Simulation summary

compound & space group & system & theory & remark & result \\
\hline
monoclinic O$_{2}$Zr & - & N$_{O}$–Ti$_{Zr}$ complex, charge +2, spin 1/2, on the O site with 3 Zr at a mean 2.09 Å, about C1 symmetry, nucleus: Ti with 6 O at 1.92 to 2.28 Å and 1 N at 2.02 Å, part of the defect, 2.02 Å from the atom with the most spin & r2SCAN on HSE06 geometries & - & net spin on the atom (in its Voronoi cell) -0.036 electrons \\
amorphous In-Ga oxide (In:Ga = 1:2) & - & O atom (bonded to 4 Ga; 2.85 Å from the defect) at an O vacancy holding one H (charge -1; as H on metal; the missing O was bonded to 1 In and 2 Ga; nearest metals Ga at 1.6 Å, In at 1.7 Å, Ga at 2.1 Å, Ga at 3.2 Å and Ga at 3.8 Å) & DFT-r2SCAN & not checked against measurements; a learned potential made the glass; metals trap two of the electrons, and in HSE06 such forms are almost never as stable as charge +1; without the cell's charged background, about 0.2 eV higher per unit of positive charge; with the core hole its sign may differ & initial-state O 1s binding-energy shift (relative to its element's mean in the defect-free film) 0.67 eV; initial-state O 1s binding-energy shift (relative to the same atom without the defect) -0.26 eV \\
wurtzite Zn$_{0.67}$Mg$_{0.33}$O doped with Al (4.17% of cation sites), charge-compensated by cation vacancies (2.08% of cation sites) & - & 0 GPa, Zn$_{29}$Mg$_{16}$Al$_{2}$O$_{48}$ quasirandom supercell, single configuration & r2SCAN+rVV10 & - & mean Bader charge of Mg 1.74 e \\
gaseous Mg(OH) & - & name: hydroxomagnesium & binary-encounter-Bethe (BEB) theory on G0W0 levels//ωB97X-D3(BJ) & not checked against measurements & electron energy at the peak of the ionization cross section 59 eV \\
quartz (O$_{2}$Si) & P3$_{2}$21 & S$_{O}$–Sn$_{Si}$ complex, most favourable atomic arrangement for each defect charge & DFT-HSE06 & not checked against measurements & relaxation volume (charge -1, Fermi level at the valence band top) 51.2 Å³; relaxation volume (charge -1, Fermi level at the conduction band bottom) 34.3 Å³ \\
amorphous In-Ga-O with In:Ga = 2:1 & - & Ga atom (bonded to 5 O at 1.86 to 2.18 Å), undefected host, quenched structure no. 3 & HSE06 on r2SCAN geometries & such values missed their lab check; a learned potential made the glass & quadrupole coupling C_Q of ⁷¹Ga 15.9 MHz \\
a Si dangling bond (backed by two Si and one Ge) near the interface of HfO2/SiO2 on Si0.75Ge0.25(001) strained to Si & - & 0.4 Å into the Si0.75Ge0.25 from interface 1, the upper (001) face of Si0.75Ge0.25 against SiO2, total charge 0, reaction: Si• + NH3 → Si-NH2 + H & LC-ωPBE & one path at one site in one model; the bonds that change differ from those named; the released atom ends up bonded, not free; not checked against measurements & forward barrier 1.31 eV \\
Mo substituting for Si at the coincidence interface of tetragonal MoSi$_{2}$(110) with O-terminated α-quartz SiO$_{2}$(0001) & - & interface supercell with 9:7 surface cells, twist 19°, SiO$_{2}$ strain components 4.4% and 4%, 1 antisite atom per 1.59 nm² & RPBE & not checked against measurements; an idealized interface, with no sites tried inside the SiO2; the partner has distorted & segregation energy from a substitutional site in bulk MoSi2 (negative if bound) (most stable site) -2.66 eV \\
orthorhombic RhSi & Pnma & V_Si–Ar complex, Ar with 6 Rh and 4 Si neighbors, including vacancy formation, chemical potentials from gaseous Ar and pure Si & r2SCAN+rVV10 on rescaled r2SCAN geometries & not checked against measurements & solution energy (without zero-point energy) 7.45 eV; solution energy (with zero-point energy from r2SCAN) 7.50 eV \\
Mo(110)-(2×1) with 0.5 ML of O in threefold hollow sites & - & C atom (bonded to 3 H and C; one of 4 alike) of intact adsorbed Si(OEt)4, areal coverage of 0.89 per square nanometer & r2SCAN+rVV10 & at best metastable, as a reacted form is lower & bond length C-H 1.09 Å; bond length C-C 1.51 Å; height above the adsorbate-free surface's top heavy atom 3.2 Å \\
an extra Sn atom in organosilicate glass (SiCOH) with one methyl group to each Si & - & charge 0, mean over cells & DD-PBE0 on r2SCAN geometries & not checked against measurements; the glass is a bond-switching model; a lower path may be missing & barrier to migrate 10 Å from its lowest site 2.46 eV \\
rutile GeO$_{2}$ & - & vanadium substituting for germanium, charge -1, spin 1, about D2h symmetry, nucleus: O with 2 Ge at 1.84 to 1.85 Å and 1 V at 1.97 Å, 1.97 Å from the atom with the most spin, mean of 4 alike & r2SCAN on HSE06 geometries & in a test radical the isotropic part was over 25% off the all-electron value & isotropic ¹⁷O hyperfine coupling a 1.33 MHz; axial ¹⁷O hyperfine coupling b (A∥ = a + 2b) -0.89 MHz \\
SiC & P63mc & Mo on Si's site at the C core of the basal 30° Shockley partial, 4H polytype, Burgers vector 1/3⟨1-100⟩, line along ⟨11-20⟩, glide plane (0001), core structure: glide set, with its core atoms paired along the line, one defect per 12.3 Å of line & DFT-r2SCAN & this method missed its lab check in Si & binding energy to the dislocation (positive if they attract, Fermi level 0.44 eV above the valence band) 1.16 eV; binding energy to the dislocation (positive if they attract, Fermi level 1.85 eV above the valence band) 1.57 eV \\
cation-codoped polar orthorhombic HfO$_{2}$ containing Ba (3.12% of cation sites) and W (3.12% of cation sites) & - & 0 GPa, Hf$_{30}$BaWO$_{64}$ quasirandom supercell, single configuration & r2SCAN+rVV10 & not checked against measurements & Hill bulk modulus 203 GPa; Hill shear modulus 108 GPa \\
gaseous ZnH(iPr) & - & name: hydrido(isopropyl)zinc & binary-encounter-Bethe (BEB) theory on G0W0 levels//ωB97X-D3(BJ) & not checked against measurements & total electron-impact ionization cross section at 10 eV 0.148 Å²; total electron-impact ionization cross section at 12 eV 0.520 Å²; total electron-impact ionization cross section at 15 eV 1.88 Å²; total electron-impact ionization cross section at 20 eV 4.62 Å²; total electron-impact ionization cross section at 30 eV 8.55 Å²; total electron-impact ionization cross section at 50 eV 11.7 Å² \\
fluorinated wurtzite ZnO(10-10), with 11.9 F per nm² & - & ligand transfer F* + SnCl2 → Cl* + SnFCl, which hands Cl to a top Zn atom (originally bonded to 4 F and 1 O), 1.34 nm² cell & ωB97M-V//r2SCAN+rVV10 & r2SCAN+rVV10 missed its lab check on barriers; a higher saddle may lie on the way; a lower path may exist; a more strongly bound state lies off this path; no saddle was found; the surface is metastable, as it has a lower form & overall barrier (largest rise from any state to a later one, desorption included) 1.54 eV \\